Simulation summary

- In-Ga-Zn oxide (amorphous, 2:1:3 metal atomic ratio), O atom (bonded to 2 In, 1 Ga and 1 Zn; 3.44 Å from the defect) at interstitial H (charge +1; as a hydroxyl; nearest metals In at 2.5 Å, In at 2.6 Å, Ga at 2.6 Å, Zn at 2.7 Å and In at 2.7 Å): DFT (r2SCAN) (remark: such values missed their lab check; a learned potential made the glass) ¹⁷O quadrupole coupling C_Q (eQV_zz/h) 2.68 MHz, EFG asymmetry parameter η 0.76
- amorphous In-Ga-Zn oxide (In:Ga:Zn = 1:2:1), O atom (bonded to 2 In, 1 Ga and 1 Zn at 1.92 to 2.30 Å), defect-free, quenched sample 7: DFT (r2SCAN) (remark: such values missed their lab check; a learned potential made the glass) ¹⁷O quadrupole coupling C_Q (eQV_zz/h) 3.54 MHz, EFG asymmetry parameter η 0.57